Computed values

Compound; Case; Method; Remark; Result
V_O filled by one H in amorphous In-Zn-O, In:Zn = 1:5; q = -1, H–Zn = 1.64 and 1.81 Å, nearest O at 2.67 Å from H; r2SCAN meta-GGA; "a learned potential made the glass; this method's wavenumbers just missed their lab check"; "highest-frequency H vibrational mode (harmonic) 1471 cm⁻¹; Bader atomic charge of H -0.48 e"
an antiparallel bilayer of MoSe2 midway between AbA BaB and AbA CbC stacking; sites lettered from the bottom, anions in capitals; RPA@PBEsol on r²SCAN+rVV10 geometries; "not checked against measurements; sensitive to the layer spacing, which this method didn't relax"; stacking energy relative to AbA BaB 22.11 meV per unit cell
otherwise H-covered Si(001)-2×1; band of the symmetric C-H stretch of CH3 bonded to Si (one mode per cell) at the reacting site after the step SiH3CH3(g) → SiH2CH3* + H* (at the two atoms of one dimer (bare Ge and bare Ge)), 2.4 nm² cell; rev-vdW-DF2; the product may have lower forms; harmonic wavenumber 2935 cm⁻¹
polar orthorhombic (Pca21) ZrO2 with Sr on 6.25% of the cation sites and compensating vacancies on 3.12% of the O sites; one Zr30Sr2O62 quasi-random supercell as a single-domain (001) film, equibiaxial strain of 0%, Voigt axes set with 1 on the long axis and 3 on the polarization vector counted from the fluorite structure; r²SCAN+rVV10; not checked against measurements; effective d33 of a film clamped by its substrate, along the film normal -4.72 pm/V